Calculated properties

Calculations on the decomposition of surface-bound BH$_2$I to surface-bound BH$_2$ and iodine adatom on Mo(111) with optB88-vdW//rev-vdW-DF2 (remark: the same calculation in rev-vdW-DF2 missed its lab check; no saddle was found on the path; a reactant or product has no intact minimum) yield an E$_{max}$ of the proposed path vs. gas-phase reactant of -0.64 eV.
Calculations on the reaction Ru(tmm)(CO)3* → Ru(tmm)(CO)2* + CO* on Ru(0001) precovered with 7.5 H per nm² (1.59 nm² cell, tmm: trimethylenemethane) with rev-vdW-DF2 (remark: this method missed its lab check on clean surfaces' barriers; no saddle, as the path falls straight to the products) yield an E$_{max}$ of the proposed path vs. gas-phase reactant of -3.06 eV.